DFT results

BeCl$_5$KSr (C2/c, No. 15) by DFT-HSE06 → computed direct gap E$_g$^dir 6.80 eV, computed fundamental gap including spin–orbit effects 6.79 eV
Y4(Te4O10)(SO4)4 (P-1) by DFT-r2SCAN → B/G ratio 1.12, speed of sound (longitudinal) 3.64 km s⁻¹, transverse speed of sound 2.32 km s⁻¹, v$_m$ 2.55 km s⁻¹, Debye temperature (Θ$_D$) 307 K, theoretical minimum κ$_L$ 0.75 W/m-K
hexagonal Ge2LaYZn2 (No. 194) by DFT-r2SCAN → magnitude of C$_Q$(Zn) 8.46 MHz, highest nuclear quadrupole resonance frequency of zinc 2.54 MHz, electric field gradient (EFG) V$_{zz}$ at germanium nuclei -2.73 ×10²¹ V/m², EFG asymmetry (Ge) 0.00, magnitude of C$_Q$(Ge) 12.9 MHz, highest nuclear quadrupole resonance frequency of germanium 2.15 MHz
AgGe$_2$Se$_2$Te (Cmc2$_1$, No. 36) by r2SCAN+rVV10 → optical reflectivity R at 450 nm 38 %, optical reflectivity R at 550 nm 31 %, optical reflectivity R at 633 nm 24 %, optical reflectivity R at 650 nm 23 %